Crystal	Space group	System	Theory	Remark	q_min (most negative stable charge) [e]
monoclinic HfO2	P21/c	Si on Hf's site next to a vacancy of Hf	HSE06	Si_Hf–v_Hf(-4) may not be converged; Si_Hf–v_Hf can rearrange into a lower defect; shallow levels aren't counted	-4